Si–Si bond cleavage in SiHF2-SiH3 (a cluster model of silicon) via acid hydrolysis with aqueous H3O⁺, with 3 extra explicit water molecules and 1 M etchant, via an associative route; ωB97M-V/C-PCM//B3LYP-D4 (remark: this method missed its lab check; the change with temperature is unreliable; probably too high, as the hydronium must stay beside the bond); lg(k/s⁻¹) per bond from Eyring theory at 80 °C and c(etchant) = 1 mol/L: -15.8; lg(k/s⁻¹) per bond from Eyring theory at 160 °C and c(etchant) = 1 mol/L: -12.4
the reaction Ru(cod)(CO)3* + O* → Ru(cyclo[CCH2CH2CHCHCH2CH2CH])(CO)3* + OH* on Ru(0001) precovered with 7.5 O per nm², 1.59 nm² cell, cod: 1,5-cyclooctadiene; rev-vdW-DF2 (remark: this method missed its lab check on clean surfaces' barriers; the clean surface's cell may differ in width; the clean surface's value is doubtful); transition-state destabilisation relative to the clean surface, both energies referenced to the gas (positive = less stable): 1.68 eV
GaAs, Zr incorporated on the Ga sublattice, 0 charge state, total spin 1/2, near-D_2 geometry; PBEsol on HSE06 geometries; N↑ − N↓ summed over all As atoms: 0.20 electrons; N↑ − N↓ summed over all Ga atoms: 0.18 electrons; N↑ − N↓ summed over all Zr atoms: 0.62 electrons
initially bare α-quartz SiO2(0001), closed by siloxane bridges, after replacing 3.5 O per nm² by S, periodic surface cell, 1.44 nm² in area; r2SCAN+rVV10; ⟨q_Bader⟩ before modification, lifted surface Si bonded to 2 added S: 3.35 e; average Bader atomic charge after the modification, for lifted surface Si bonded to 2 of the added S: 3.09 e; ⟨d(Si–O)⟩ before modification (unbroken back bonds, lifted surface Si bound to 2 added S): 1.607 Å; mean interatomic distance r(Si–O) in the modified structure for intact back bonds of outward-displaced surface Si coordinated by 2 added S: 1.624 Å
gaseous Ru(CO)(tBu-dad), name: carbonyl(1,4-di-tert-butyl-1,4-diazabutadiene)ruthenium; B2GP-PLYP-D3(BJ)//ωB97X-D3(BJ) (remark: a ground state's spin is unsure); electronic energy difference (triplet minus singlet): 0.63 eV
amorphous SrTiO3, reaction Sr-O + NH3 → Sr-NH2 + H-O of one molecule with one Sr-O bond, at one 2.41 Å bond picked for a low transition state, with the attacked Sr bonded to 7 O, and the leaving O to 2 Ti and 1 Sr at angles of 106° and 159° to the bond, in the product; r2SCAN+rVV10 (remark: a learned potential made the glass; other bonds change too; the attacked bond doesn't fully break); Bader effective charge of the Sr being attacked: 1.63 e; net Bader charge on the departing O: -1.37 e; Bader charge q of the N from the incoming molecule: -1.38 e; QTAIM charge of the transferred H atom: 0.63 e
amorphous Ga-Zn oxide (Ga:Zn = 5:1), O atom (bonded to 3 Ga; 3.92 Å from the defect) at interstitial H (charge +1; as a hydroxyl; nearest metals Ga at 2.3 Å, Ga at 2.3 Å, Ga at 2.5 Å, Ga at 3.3 Å and Ga at 3.3 Å); LAK on r2SCAN geometries (remark: such values missed their lab check; a learned potential made the glass); electric quadrupole coupling constant C_Q of the O-17 nucleus: 4.25 MHz
hydroxylated MgO(111), with 13.1 bridging OH per nm², reaction O-H* + ZnEt2 → O-ZnEt* + C2H6 (first ligand exchange), simulation box cross-sectional area: 0.91 nm2; transition-state theory on HSE06-D3(BJ)//r2SCAN+rVV10 (remark: r2SCAN+rVV10 missed its lab check on barriers); log10(k/s⁻¹) from the adsorbed state at 100 °C: 4.3; log10(k/s⁻¹) from the adsorbed state at 200 °C: 6.1; log10(k/s⁻¹) from the adsorbed state at 300 °C: 7.2; log10(k/s⁻¹) from the adsorbed state at 400 °C: 8.0